Simulation summary

With rigid-ion Morse (force field), we obtain for spinel Mg$_{2}$SiO$_{4}$ (+2% isotropic strain within the (110) plane) an energy relative to the unstrained cell of 8.142 meV/atom and a mean in-plane stress, positive in tension of 6.564 GPa.
Calculations on Ag$_{2}$ZnSiS$_{4}$ (#7) (+3% isotropic strain within the (010) plane) with PBEsol yield an energy relative to the unstrained cell of 11.49 meV/atom and a mean in-plane stress, positive in tension of 2.992 GPa.
Calculations on rutile SnO2 (P42/mnm) (-4.5% uniaxial strain along [110]) with mBEEF yield an energy relative to the unstrained cell of 35.93 meV/atom and a uniaxial stress, positive in tension of -20.66 GPa.
With PBEsol, we obtain for Sn$_{2}$GeSi (#115) (-1.5% isotropic strain within the (001) plane) an energy relative to the unstrained cell of 4.006 meV/atom and a mean in-plane stress, positive in tension of -1.490 GPa.
Calculations on MgZn$_{3}$O$_{4}$ (#215) (ε = -4.5% along [001], all other strain components zero) with r²SCAN yield an energy relative to the unstrained cell of 13.38 meV/atom and a uniaxial stress, positive in tension of -7.934 GPa.
Calculations on chalcopyrite ZnSiP$_{2}$ (#122) (-2% [110] uniaxial strain) with PET-OMat-S (machine-learned potential) yield an energy relative to the unstrained cell of 3.684 meV/atom and a uniaxial stress, positive in tension of -3.035 GPa.
Calculations on Mg$_{2}$HgZn$_{2}$Te$_{5}$ (#160) ([0001], [11$\bar{2}$0] shear strain component = +6.75%) with PET-OMAD-S (machine-learned potential) yield an energy relative to the unstrained cell of 5.175 meV/atom and a shear stress of 0.805 GPa.
Calculations on Ge$_{2}$N$_{2}$O (#36) (+2% [010] uniaxial strain) with PBEsol yield an energy relative to the unstrained cell of 2.426 meV/atom and a uniaxial stress, positive in tension of 2.986 GPa.